DFT results

According to PET-OMAD-S (machine-learned potential), LaY (R3m) (biaxial ε<sub>∥</sub> = -0.5%, (0001) plane) has an average volume per atom of 32 Å^3/atom. At the PBEsol level, cadmium telluride (+0.5% [111] uniaxial strain) shows an a of 6.498 angstrom, a crystal density of 5.812 g/cm^3, a mean distance to the closest neighbouring atom of 2.813 angstrom, a shortest center-to-vertex distance in the Cd coordination polyhedron of 2.813 angstrom, a longest center-to-vertex distance in the Cd coordination polyhedron of 2.816 angstrom and a mean transverse normal strain of -0.145 %. In the lab, unstrained CdTe (F-43m) shows a density of 5.86 g/cm³ (300 K). In the lab, unstrained CdTe (cubic, F-43m) shows a = 6.481 Å.